First-principles data

Calculations on CsScPt₄P₂ (No. 123) with r2SCAN+rVV10, from the optical spectrum yield a Drude plasma energy ħω_p of 3.21 eV.
Calculations on ZrHCl (No. 166) with r2SCAN, from the optical spectrum yield a Drude plasma energy ħω_p of 3.37 eV.